Computed values

α-cristobalite SiO2(101) slab bearing 4.9 single silanols (≡Si-OH) per square nanometer of surface, loss peak (mostly the symmetric C-H stretch of CH3 bonded to Si) in the infrared difference spectrum (after less before, reacting groups only, field normal to the surface, 20 cm-1 line width) of the step O-SiMe3* + Si2Cl6 → O-Si(SiCl3)Cl2* + SiMe3Cl (earlier: SiMe3(NMe2) binds at O-H and loses NMe2 as HNMe2; SiCl3 = trichlorosilyl), computational cell 1.6 nm² in area
functional: r2SCAN+rVV10
remark: such values missed their lab check in r2SCAN+rVV10; the product may have lower forms
harmonic frequency: 3010 cm⁻¹

wurtzite GaN (space group P63mc), P on N's site next to interstitial Be, charge +1, spin 1/2, about Cs symmetry, nucleus: Ga with 4 N at 1.93 to 1.97 Å, 3.88 Å from the atom with the most spin
functional: PBEsol on HSE06 geometries
remark: this charge is never the stable one; the isotropic part lacks core polarization
gallium-69 contact hyperfine constant: 64.6 MHz
Ga-69 dipolar hyperfine constant A_dip (A∥ = A_iso + 2A_dip): 1.06 MHz

strontium-doped Hf0.5Zr0.5O2 in the polar Pca2_1 phase, Sr on 3.12% of cation sites with compensating V_O on 1.56% of O sites, on a (111) polar-phase template at 0% epitaxial strain, in its own energetically favored orientation, one Zr16Hf15SrO63 quasirandom configuration
functional: HSE06 on r2SCAN+rVV10 geometries
remark: not checked against measurements
highest occupied electronic level measured from that of the polar Pca2_1 film, with energies lined up at the anions: 0.00 eV
conduction band minimum relative to that of the polar Pca21 film (aligned at the anions): 0.00 eV

transition state for the gas-phase ligand-exchange reaction GeH4 + SiH2I2 → GeH3I + SiH3I, on the singlet potential energy surface
functional: ωB97X-D3(BJ)
absolute frequency of the imaginary mode: 218 cm⁻¹
Ge···Si separation in the additional bonding contact between the reactants: 2.95 Å
Ge–Si Mayer BO (additional inter-reactant bond): 0.21
net charge of the first reactant fragment from Hirshfeld population analysis: 0.23 e